First-principles data

r²SCAN run on trigonal Co12Ir23Zn13 (P3m1) finished: calculated density = 15.52 g/cm^3, energy above the lowest-energy combination of other phases = 43 meV per atom, atomization energy per atom = 5.08 eV/atom, total DOS at the Fermi energy = 0.53 per eV per atom
r²SCAN run on monoclinic CuGaAl2S5 (C2) finished: calculated density = 3.18 g/cm^3, energy above the lowest-energy combination of other phases = 21 meV per atom, atomization energy per atom = 4.17 eV/atom
r2SCAN+rVV10 run on Pb21CoV7O32(PO4)6 (R3) finished: calculated density = 7.52 g/cm^3, energy above the lowest-energy combination of other phases = 29 meV per atom, atomization energy per atom = 5.13 eV/atom
r²SCAN run on tetragonal Sc2WMo4 (I4/mmm) finished: calculated density = 8.76 g/cm^3, energy above the lowest-energy combination of other phases = 32 meV per atom, atomization energy per atom = 5.47 eV/atom, total DOS at the Fermi energy = 0.51 per eV per atom